Simulation summary

pair of neutral P and Y atoms in vacuum, pair energy minus the sum of the isolated-atom energies, lowest state found; scalar-relativistic LDA (remark: not checked against measurements); pair potential V(r) at r = 0.5 Å 1147.6 eV; pair potential V(r) at r = 0.6 Å 645.8 eV; pair potential V(r) at r = 0.7 Å 397.4 eV; pair potential V(r) at r = 0.8 Å 260.9 eV; pair potential V(r) at r = 0.9 Å 172.9 eV; pair potential V(r) at r = 1 Å 113.5 eV
one tungsten atom on an unsupported, defect-free monolayer of 1H-WSe₂; rev-vdW-DF2 on r2SCAN+rVV10 geometries (remark: not checked against measurements; a trap on the path costs more to leave; assumes that the spin changes freely); penetration barrier through the sheet from the landing site 0.01 eV
a-SiO₂ (4.1 OH/nm²), reaction O-[C3H9Si]* + Ru(acac)3 → O-Ru(acac)2* + [C3H9Si]acac (Ru(acac)3 = tris(acetylacetonato)ruthenium) at a full inhibitor layer of (dimethylamino)trimethylsilane (bound by SiMe3(NMe2) + H* → SiC3H9* + C2H7N; 2.8 per nm²), less one molecule per cell,, slab cell with a surface area of 1.45 nm²; r2SCAN+rVV10 (remark: not checked against measurements; a higher saddle may lie on the way; one patch of a glass that a learned potential made; the slab has a lower form); apparent barrier (transition state vs. separated reactants) 2.56 eV
aqueous cleavage of the As-O bond of As(OH)2-OAs(OH)2 (a cluster model of the native oxide of a III-V compound of As) by OH⁻, plus 3 explicit H2O, etchant conc. 1 M, proceeding associatively; LC-ωPBE-D3(BJ)/SMD//B3LYP-D4 (remark: this method missed its lab check; the change with temperature is unreliable); log₁₀(k_TST/s⁻¹) per bond (80 °C, [etchant] = 1 M) 3.8
Mo (110), bare, reaction BuCCH → C6H9* + H* (by C-H scission; BuCCH = 1-hexyne), slab cell with a surface area of 1.12 nm²; r2SCAN+rVV10; dTS(C–H) of the bond cleaved in the reaction 1.40 Å; lower limit of the transition-state imaginary frequency 956 cm-1; zero-point energy of the transition state less that of the separated reactants -0.18 eV
monoclinic HfO₂, V_O–In_Hf, charge 0, spin 1/2, on the O site with 3 Hf at a mean 2.08 Å, about C1 symmetry, nucleus: Hf with 6 O at 2.03 to 2.16 Å, 3.86 Å from the atom with the most spin; DFT-HSE06 (remark: this charge is never the stable one; the isotropic part lacks core polarization); ¹⁷⁷Hf HFC principal value Aii (lowest in magnitude) 52.4 MHz; intermediate-magnitude principal value of the ¹⁷⁷Hf hyperfine tensor 54.5 MHz; ¹⁷⁷Hf HFC principal value Aii (greatest in magnitude) 71.4 MHz
Nb₆Zn₇ [No. 166]; r2SCAN+rVV10//rev-vdW-DF2 (remark: not checked against measurements); Gf at 200 °C (harmonic phonon calculation) -0.177 eV/atom; Gf at 300 °C (harmonic phonon calculation) -0.169 eV/atom; Gf at 400 °C (harmonic phonon calculation) -0.161 eV/atom
gaseous HSO2, name: hydridodioxosulfur; binary-encounter-Bethe (BEB) theory on Hartree-Fock orbitals with an ωB97M-V threshold (remark: not checked against measurements); total ionization cross section at an incident electron energy of 100 eV 5.47 Å²; total ionization cross section at an incident electron energy of 200 eV 4.69 Å²; total ionization cross section at an incident electron energy of 500 eV 2.92 Å²; total ionization cross section at an incident electron energy of 1000 eV 1.81 Å²
bare Ru(0001), reaction [C4H9S]* + Ru(cymene)(chd) → [C4H9S]Ru(cymene)* + chd (Ru(cymene)(chd) = (1,3-cyclohexadiene)(p-cymene)ruthenium) at a full inhibitor layer of butanethiol (bound by BuSH → C4H9S* + ½ H2; 5.7 per nm²), 1.57 nm² cell, gas at 10 Pa; transition-state theory on r2SCAN+rVV10 (remark: not checked against measurements; from a constrained structure, not a true saddle; with estimated vibrations); log10 of the prefactor of the reaction from the adsorbed state in s⁻¹ at 250 °C 12.3; decadic logarithm of the rate coefficient in s⁻¹ for reaction out of the adsorbed state at 250 °C -62.6
gas-phase reaction Co(acac)2 → Co(acac)(CH3) + CH3C(O)CHCO, acac: acetylacetonate; PBE0-D3(BJ) (remark: the same calculation in ωB97M-V missed its lab check on main-group barriers; the saddle lies below the separated products; a bond opens before this saddle, over an unknown barrier); ΔH‡(298 K), single step 253.2 kJ/mol; entropy change on activation at 298 K and 1 bar, one step 26 J/(mol K)
the aqueous reaction NH3 + Ta(O)(OH)2(OTa(O)(OH)2) → Ta(O)(OH)2(NH2) + Ta(O)(OH)3, undissociated molecules at 1 mol/L in pure water, no explicit solvent; ωB97M-V/C-PCM//B3LYP-D4 (remark: checked against only a few measurements); ΔrG(25 °C) 77.1 kJ/mol
B₄C [No. 8], Siᵢ; DFT-r2SCAN (remark: the guest may have taken a host atom's site); Bader charge of the Si atom in charge state 0 2.54 e; Bader charge of the Si atom in charge state -2 2.73 e
hydrogenated amorphous silicon nitride (a-SiN:H, 20 at.% H, Si₄₄N₆₂H₂₆ supercell), one NO molecule, at the bottleneck found in one amorphous cell, encircled by 9 Si and 9 N atoms, centered 1.69 Å from the closest unperturbed network atom, O and H making the closest contact at 1.93 Å; r2SCAN+rVV10 (remark: not checked against measurements; the glass is a bond-switching model; the search can miss sites where the gas takes an electron or reacts; for the intact gas, which may also react with the glass); Ea for permeation (highest transition state on the easiest route through the glass vs. the free gas) 0.52 eV; ΔE_ZPE for the barrier to permeation 0.05 eV
Sn(NMe2)4 adsorbed on bare Si0.5Ge0.5(100), with buckled dimers (p(2×2)), coverage 0.82 per nm², intact; r2SCAN+rVV10 (remark: one random arrangement of the alloy; at best metastable, as a reacted form is lower in r2SCAN+rVV10); shortest N(adsorbate)-Si(surface) bond length 1.95 Å; largest Δr(Sn–N) upon adsorption 0.243 Å; largest Δr(C–N) upon adsorption 0.047 Å; largest Δr(C–H) upon adsorption -0.011 Å
a 4-atom Au cluster on hydroxylated α-Al2O3(0001), with 15.3 bridging OH per nm², lowest form found, unreacted with the surface; r2SCAN+rVV10 (remark: this method missed its lab check; may include a change of the surface itself); reaction energy for cluster(N) → cluster(N−1) + isolated adatom, all adsorbed 2.28 eV
a-Ta₂O₅ (4.7 OH/nm²), reaction Hf(NMe2)4 → Hf(NMe2)3* + NMe2* (Hf(NMe2)4 = tetrakis(dimethylamido)hafnium), slab cell with a surface area of 1.27 nm²; r2SCAN+rVV10 (remark: not checked against measurements; one patch of a glass that a learned potential made; the slab has a lower form); ΔE_rxn (separated reactants → adsorbed products) -2.02 eV